{"formula": "K–Cd pair (neutral atoms, isolated)", "case": "lowest-energy state found, μ > 0 for Cd(δ+) polarity", "xc": "scalar-relativistic r²SCAN", "permanent dipole moment (PDM) at R = 0.6 Å [D]": -3.80, "permanent dipole moment (PDM) at R = 0.7 Å [D]": -1.65, "permanent dipole moment (PDM) at R = 0.8 Å [D]": -1.68, "permanent dipole moment (PDM) at R = 0.9 Å [D]": -2.41, "permanent dipole moment (PDM) at R = 1 Å [D]": -3.37, "permanent dipole moment (PDM) at R = 1.1 Å [D]": -4.33}
{"formula": "amorphous InGaZnO4 (cooled at 270 K/ps)", "case": "O atom (bonded to 2 In and 2 Zn; 3.39 Å from the defect) at interstitial H (charge +1; as a hydroxyl; nearest metals In at 2.5 Å, Zn at 2.5 Å, Zn at 2.7 Å, Zn at 2.7 Å and In at 2.7 Å)", "xc": "r²SCAN", "remark": "not checked against measurements; a learned potential made the glass; without the cell's charged background, about 0.2 eV higher per unit of positive charge; with the core hole its sign may differ", "initial-state ΔBE(O 1s) vs. the O mean in the defect-free film [eV]": 0.18, "O 1s BE shift (initial state only, same atom, defective minus pristine) [eV]": 0.17}
{"formula": "disilicon dinitride oxide", "sg": "Cmc2₁, no. 36", "case": "Fe-for-Si substitution (Fe_Si), 0 charge state, S = 2, near-C1 symmetry", "xc": "PBEsol on HSE06 geometries", "net unpaired spin on all iron atoms combined [electrons]": 3.08, "net unpaired spin on all nitrogen atoms combined [electrons]": 0.59, "net unpaired spin on all oxygen atoms combined [electrons]": 0.21, "net unpaired spin on all silicon atoms combined [electrons]": 0.13}
{"formula": "perovskite SrTiO3 with 3 Ba for Sr in 4 formula units", "case": "lowest arrangement found, (001) film at +3% biaxial strain, space group Pmm2, pseudocubic axes a ≤ b", "xc": "r²SCAN+rVV10", "remark": "not checked against measurements; for one orientation of the dopants; omits the quantum motion that keeps real SrTiO3 non-polar; includes local shifts around the defects", "average a-axis polar displacement of titanium atoms [Å]": 0.173, "average polar shift of Ti in the b direction [Å]": 0.173, "mean polar off-centring of titanium along the c axis [Å]": 0.000}
{"formula": "4H-carborundum", "sg": "P6₃mc, no. 186", "case": "Cd-for-Si substitution (Cd_Si), h configuration on the Si sublattice, M(q = -1) = 1 μ_B, M(q = -2) = 0 μ_B", "xc": "r²SCAN", "remark": "such energies were too low in their lab check", "E_em for electron capture at q = -1 (vertical, if radiative) [eV]": 1.19, "Franck-Condon photoionization energy for electron release from charge -2 [eV]": 1.68, "classical (Franck-Condon) emission energy for radiative hole capture at charge -2 [eV]": 0.93, "vertical hole photoionization energy of the defect in charge state -1 [eV]": 1.42}
{"formula": "Si-substituted Ru(101̄1) (one host atom replaced in the top layer)", "xc": "BEEF-vdW on rescaled rev-vdW-DF2 geometries", "remark": "the same calculation in rev-vdW-DF2 missed its lab check on pure metals", "E_f(Si_Ru) with respect to solid Si and Ru [eV]": -1.70, "segregation energy relative to the equivalent site 4.4 Å below the surface (negative if this site is favored) [eV]": -1.27}
{"formula": "bare anatase TiO2(101)", "case": "ordered monolayer of the phosphonic acid C12H27O3P (R-PO(OH)2 → RPO3H* + H*, R = dodecyl, H* on a surface anion)", "xc": "BEEF-vdW on rev-vdW-DF2 geometries", "remark": "not checked against measurements; a small difference, which magnifies errors; at one density or more, protons moved, so the layer isn't quite the equation's product", "differential reaction energy per molecule from 3.45 to 5.17 molecules/nm² (negative = favorable) [eV]": -1.2}
{"formula": "CH₃CH₂CH₂CH(ads) on Co(0001)", "xc": "rev-vdW-DF2", "smallest bond length between C of the adsorbate and Co of the surface [Å]": 1.95, "smallest bond length between H of the adsorbate and Co of the surface [Å]": 1.66, "r(C–H) within the adsorbate [Å]": 1.20, "longest carbon-carbon bond length in the adsorbate [Å]": 1.54}
{"formula": "In in place of one Rh atom 4.0 Å below the Rh(110) surface", "xc": "RPBE on rescaled rev-vdW-DF2 geometries", "remark": "the same calculation in rev-vdW-DF2 missed its lab check on pure metals", "substitutional impurity formation energy (μ_In set by gaseous InH₃ minus 3/2 H₂, μ_Rh by bulk solid Rh) [eV]": -1.98, "segregation energy relative to the equivalent site 5.2 Å below the surface (negative if this site is favored) [eV]": -0.09}
{"formula": "clean α-Al₂O₃(0001) slab", "case": "surface Al atom (bonded to 6 O; 1.3 Å below the surface's top heavy atom; one of 7 alike)", "xc": "HSE06 ΔSCF on r²SCAN+rVV10 geometries", "remark": "its calibration, in a metal, may not carry over", "aluminum 2p3/2 ionisation energy referred to the vacuum level and calibrated against one measured line [eV]": 78.53}
{"formula": "amorphous 3:1:2 indium-gallium-zinc oxide", "case": "O atom (bonded to 1 In and 2 Ga; 3.94 Å from the defect) at interstitial H (charge -1; as H on metal; nearest metals In at 1.7 Å, Ga at 1.9 Å, Zn at 2.9 Å, Ga at 3.0 Å and Ga at 3.2 Å)", "xc": "r²SCAN", "remark": "such values missed their lab check; a learned potential made the glass; usually not the lowest form at this charge", "¹⁷O quadrupole coupling C_Q (eQV_zz/h) [MHz]": 4.76, "quadrupolar asymmetry parameter η_Q": 0.14}
{"formula": "the gas-phase dissociative ionization e⁻ + InClI → InCl + I⁺ + 2 e⁻", "xc": "B2GP-PLYP-D3(BJ)//ωB97X-D3(BJ)", "remark": "not checked against measurements", "reaction threshold energy from thermochemistry at 0 K [eV]": 11.11}
{"formula": "gas-phase electron-impact dissociative ionization e + GaH₂(AsH₃) → GaH(AsH₃)⁺ + H + 2e", "xc": "PBE0-D3(BJ)//ωB97X-D3(BJ)", "remark": "not checked against measurements", "reaction threshold energy from thermochemistry at 0 K [eV]": 9.15}
{"formula": "wolfram", "sg": "Im3̄m, no. 229", "case": "Co substituting for W at the (112) coherent twin boundary", "xc": "r²SCAN", "local magnetic moment on Co in the site adjacent to the fault plane [μ_B]": 1.83, "local magnetic moment on Co in the bulk-like region away from the fault [μ_B]": 1.90}
{"formula": "the gas-phase reaction SiMe3(CH2tBu) → SiMe3 + CH2tBu", "xc": "ωB97M(2)//PBE0-D3(BJ)", "enthalpy of bond dissociation at 298 K [kJ/mol]": 374.5}
{"formula": "amorphous In-Ga-Zn oxide (In:Ga:Zn = 1:1:4)", "case": "O atom (bonded to 1 Ga and 3 Zn at 1.87 to 2.14 Å), defect-free, quenched sample 1", "xc": "r²SCAN", "remark": "such values missed their lab check; a learned potential made the glass", "¹⁷O quadrupole coupling C_Q (eQV_zz/h) [MHz]": 2.71, "quadrupolar asymmetry parameter η_Q": 0.09}
{"formula": "CsCl-type RuSi(110) slab with Ru/Si termination and a CH₃ adsorbate layer", "case": "0.97 nm² surface supercell", "xc": "r²SCAN+rVV10//rev-vdW-DF2", "remark": "not checked against measurements; the surface itself rearranges; at best metastable in rev-vdW-DF2; a forced packing, past saturation", "average binding energy per adsorbate at 13.4 per nm², with negative meaning bound [eV]": -0.84}
{"formula": "dissociative electron attachment to gas-phase MoO(NH₂)₂ forming NH₂⁻ and MoO(NH₂)", "xc": "ωB97M-V//ωB97X-D3(BJ)", "remark": "not checked against measurements; a ground state's spin is unsure", "reaction threshold energy from thermochemistry at 0 K [eV]": 3.03}
{"formula": "dissociation step *Hf(NH₂)Cl₄ → *HfCl₄ + *NH₂ on the (100) facet of HfN terminated by both Hf and N", "xc": "rev-vdW-DF2", "remark": "this method missed its lab check; the program warned about an electronic state", "intrinsic activation energy of the surface step, from the adsorbed reactant [eV]": 1.08}
{"formula": "GaN (wurtzite), Sc content 41.7% of cation sites", "case": "(0001) layer biaxially strained by -3%, one Ga₂₈Sc₂₀N₄₈ quasirandom cell, no configurational averaging", "xc": "r²SCAN", "remark": "not checked against measurements", "open-circuit longitudinal sound velocity along the c axis [km/s]": 7.63}
{"formula": "BH₂OC(CH₃)(CHC(CH₃)(O))* → BH₂* + acac* on Mo(110)", "case": "acac: acetylacetonate", "xc": "RPBE//rev-vdW-DF2", "intrinsic activation energy of the surface step, from the adsorbed reactant [eV]": 0.53, "E_a,app (from the gas-phase reactant) [eV]": -0.82}
{"formula": "gas-phase dissociation GaMe2(SH) → GaMe2 + SH", "xc": "PBE0-D3(BJ)//ωB97X-D3(BJ)", "remark": "not checked against measurements", "bond dissociation energy at 0 K [eV]": 3.77}
{"formula": "the gas-phase reaction MoH2Cp2 + HOSiH2OSiH2OH → MoH(OSiH2OSiH2OH)Cp2 + H2", "case": "second reactant: a molecular model of a pair of neighbouring silanols; surface modeled: silica", "xc": "ωB97X-D3(BJ)", "distance between the newly bonded Mo and O atoms in the first product [Å]": 2.07, "Mayer bond index for the Mo-O bond formed in the first product": 0.56, "distance between the newly bonded H and O atoms in the first product [Å]": 0.98, "Mayer bond index for the H-O bond formed in the first product": 0.90, "first product's Hirshfeld charge on molybdenum [e]": 0.51, "distance between the two newly bonded H atoms in the second product [Å]": 0.76}
{"formula": "H₃PO₄-mediated Si–N bond hydrolysis in Si(CH₂SiH₃)(OH)₂–NHSiH₃ (SiCN cluster model) in water", "case": "1 M etchant, 3 more waters treated explicitly, associative channel", "xc": "ωB97M-V/SMD//B3LYP-D4", "remark": "this method missed its lab check; ωB97M-V's Si-N barriers are far below those from measured etch rates", "in vacuo electronic energy contribution to the free energy of activation at 25 °C [kJ/mol]": -47.1, "ΔΔG‡_solv (continuum model, 25 °C) [kJ/mol]": 13.2, "zero-point correction to the Gibbs free energy barrier at 25 °C [kJ/mol]": 16.8, "ΔH_therm contribution to ΔG‡(25 °C) [kJ/mol]": -2.4, "entropic barrier −TΔS‡ at 25 °C [kJ/mol]": 61.2}